FeTiSnO6 (Cm) / r2SCAN+U+rVV10 / maximum on-site magnetic moment: 3.94 μ_B / saturation magnetisation μ_0M_s: 0.00 T / energetic preference for ferromagnetism over the lowest-lying alternative ordering: -137 meV per magnetic atom
monoclinic Bi2AlO5 (Cc, #9) / r2SCAN+rVV10 / ρ: 8.51 g/cm³ / energy relative to competing phases: 75 meV per atom / cohesive energy: 4.74 eV/atom
monoclinic LaMo2O6 (C2/m, #12) / r2SCAN+U / cell volume per atom: 14 Å^3/atom
CsBi2CuS4 (Cmc21) / r2SCANh / calculated E_gap: 1.3 eV
pilsenite (Bi4Te3) (R-3m) / HSE / calculated E_gap: 0.0 eV
Ti2Co3CuGa2 (Pn-3m), double counting: fixed, bands: pbesol, kelvin: 600 / PBEsol+DMFT at 600 K with a fixed double counting, paramagnetic / gap in the paramagnetic DMFT spectral function: 0.0 eV / ratio of the DMFT effective mass to the band mass: 1.76 / Sommerfeld coefficient γ per formula unit from DMFT: 34.3 mJ/(mol K²) / maximum persistent local magnetic moment along one axis in the paramagnetic state (DMFT): 0.42 μ_B / highest DMFT-calculated instantaneous local moment along the quantization axis: 1.60 μ_B
MgMoO3 (Cc) / r2SCAN+U (remark: not an altermagnet) / current spin polarization along the optimal direction: 0.00 % / maximum altermagnetic spin splitting: 0.00 eV / average AM spin splitting: 0.000 eV
NaWSi2 (I4/mmm) / r²SCAN / ΔE_f: 0.0 eV/atom
hexagonal Mg4Ti3VN8 (P63/mmc, #194), double counting: following, bands: pbesol, kelvin: 600 / PBEsol+DMFT at 600 K, paramagnetic / gap in the paramagnetic DMFT spectral function: 0.0 eV / ratio of the DMFT effective mass to the band mass: 1.67 / Sommerfeld coefficient γ per formula unit from DMFT: 15.7 mJ/(mol K²) / maximum persistent local magnetic moment along one axis in the paramagnetic state (DMFT): 0.52 μ_B / highest DMFT-calculated instantaneous local moment along the quantization axis: 1.71 μ_B
hexagonal SrAuP (P63/mmc, #194) / the relaxation of a second structure type (r2SCAN) / E_g^DFT (half-Heusler): 0.00 eV
monoclinic LiAl(SeO4)2 (C2, #5) / r²SCAN / incompressibility: 15 GPa
orthorhombic Hf2V5Ni3 (Pmma, #51) / r²SCAN (remark: the magnetic order is undecided) / net spin moment: 0.1 μ_B/atom
tetragonal Mg2V5O8 (P42/mmc, #131) / r2SCAN+U / maximum on-site magnetic moment: 1.99 μ_B / saturation magnetisation μ_0M_s: 0.00 T / absolute spin polarisation at the Fermi level: 0.00 % / energetic preference for ferromagnetism over the lowest-lying alternative ordering: -181 meV per magnetic atom
orthorhombic Zn3InAsTe3 (Pmm2, #25), light: sun, lifetime: 1, gap: HSE06, bands: semilocal / a photovoltaic cell's simulation (drift-diffusion, with HSE06's gap and AMSET on r2SCAN's bands) / photovoltaic efficiency η in sunlight: 19.1 % / open-circuit voltage (V_OC) in sunlight: 0.85 V / short-circuit responsivity under the solar spectrum: 283 mA/W / fill factor under solar illumination: 80 %
hexagonal Sr3MnAsF5 (P63mc, #186) / HSE / net spin moment: 0.0 μ_B/atom
triclinic ZnSnWSe5 (P1, #1) / r2SCAN+rVV10 / cell volume per atom: 24 Å^3/atom